Calculated properties

compound	space group	system	functional	remark	result
HfRhPdSn	F-43m	neutral V(Rh), 32-atom cell	PBEsol	-	N(E) within ~0.4 eV of E_F 0.575 states/eV per atom
SrPd4Si	Pmma	neutral V(Pd) (site 1 of 3), 24-atom cell	OFR2	-	N(E) within ~0.4 eV of E_F 0.353 states/eV per atom
Y5Ge3	P63/mcm	Mg(Ge), 1 in 12	mTASK	-	N(E) within ~0.4 eV of E_F 0.456 states/eV per atom
ordered Ta2.5Nb0.5Rh	P-4m2	W(Nb), 1 in 4	optB88-vdW	-	N(E) within ~0.4 eV of E_F 0.759 states/eV per atom
Ba2Mg2Ga	C2/c	-	HSE06	-	N(E) within ~0.4 eV of E_F 0.540 states/eV per atom
Ti2Cu3Al	P63/mmc	-	r2SCAN+D3(BJ)-ATM	-	N(E) within ~0.4 eV of E_F 0.637 states/eV per atom; spin polarization near the Fermi level 14.14 %; maximum local spin moment 1.178 μ_B
1T-TiTe2	P-3m1	-	OFR2	-	N(E) within ~0.4 eV of E_F 0.487 states/eV per atom
CaPt3Al2	P6/mmm	-	r²SCAN	-	N(E) within ~0.4 eV of E_F 0.284 states/eV per atom
In3Au2SbP4	Cm	-	TM	-	N(E) within ~0.4 eV of E_F 0.458 states/eV per atom
Y6As2PS3	P-1	-	HISS	-	N(E) within ~0.4 eV of E_F 0.257 states/eV per atom
Ba2Sr2Pd	P4/mmm	neutral Ar(i), 30-atom cell	HSE06	-	N(E) within ~0.4 eV of E_F 0.701 states/eV per atom
ZrTi3Fe4H4	Fmm2	-	r2SCAN+rVV10	doubtful: the cells may be in different spin or electronic states, so their differences needn't come from the stated change	N(E) within ~0.4 eV of E_F 0.554 states/eV per atom; excess enthalpy over a mechanical mixture of Pmma TiFeH and Pmma ZrFeH 53.70 meV per atom
ordered HfSe1.8Te0.2	P3m1	-	HSE06+D3(BJ)	-	N(E) within ~0.4 eV of E_F 0.118 states/eV per atom
Pt2CuAl	P4/mmm	Mn(Cu), 25% Mn	r²SCAN	-	N(E) within ~0.4 eV of E_F 0.229 states/eV per atom; spin polarization near the Fermi level -19.67 %; net spin magnetisation per cell 4.285 μ_B; maximum local spin moment 4.003 μ_B
Cu2ZnAlSe4	I-42m	Sn(Al), 1 in 4	HSE06	-	N(E) within ~0.4 eV of E_F 0.378 states/eV per atom
Zr2PdNi3In2	P-4m2	Hf(Zr), 1 in 8	r2SCAN+rVV10	-	N(E) within ~0.4 eV of E_F 0.659 states/eV per atom
Ti2Rh3Cu	P-3m1	-	HSE06	-	N(E) within ~0.4 eV of E_F 0.219 states/eV per atom
Mg2Sc3Hf	P4/mmm	neutral V(Hf), 24-atom cell	PBEsol	-	N(E) within ~0.4 eV of E_F 1.156 states/eV per atom
Ti4PdZn	P4/mmm	-	HSE06	-	N(E) within ~0.4 eV of E_F 0.486 states/eV per atom
Mg3Y3IrPt2	P31m	-	optB88-vdW	-	N(E) within ~0.4 eV of E_F 0.673 states/eV per atom
CuCr2Te4	I41/amd	Fe(Cu), 1 in 4	v2-sregTM	doubtful	N(E) within ~0.4 eV of E_F 0.400 states/eV per atom; spin polarization near the Fermi level -8.49 %; net spin magnetisation per cell 26.62 μ_B
ZrSi2 (zirconium disilicide)	Cmcm	-	PBEsol	-	N(E) within ~0.4 eV of E_F 0.267 states/eV per atom
La3Co2In4	P3	Hg(In) (next to 3 In and 6 La), 1 in 12	LDA	doubtful: the result may owe much to the strain of another method's geometry	N(E) within ~0.4 eV of E_F 0.830 states/eV per atom
Ti5Mo3N4	Pmm2	neutral Ti(i), 24-atom cell	PBEsol	-	N(E) within ~0.4 eV of E_F 0.617 states/eV per atom